Calculated properties

r2SCAN+rVV10 predicts that a free-standing (010) film of 2 cation layers cut from polar orthorhombic (Pca21) Hf0.5Zr0.5O2 (polar axis c, Hf and Zr in alternate planes, with 2 H2O taken up on each face per 27 Å² cell) (remark: not checked against measurements) has a relative change in interlayer spacing from the bulk value for cation layers 1 and 2 (layer 1 at the surface, mean of the two faces) of -1.7 %.
r2SCAN+rVV10 predicts that an unsupported (001) nanosheet comprising 6 cationic layers of orthorhombic Pca21-ZrO2 (polar along c, both faces bare and identified by their as-cleaved polarity) (remark: this method missed its lab check; the film left that phase as it relaxed, and what it became depends on the search) has an interlayer relaxation between cation layers 1 and 2 relative to the bulk (numbered from the positive polar surface) of 4.7 %, an interlayer relaxation between cation layers 2 and 3 relative to the bulk (numbered from the positive polar surface) of 4.3 %, an interlayer relaxation between cation layers 4 and 5 relative to the bulk (numbered from the positive polar surface) of 4.3 % and an interlayer relaxation between cation layers 5 and 6 relative to the bulk (numbered from the positive polar surface) of 4.7 %.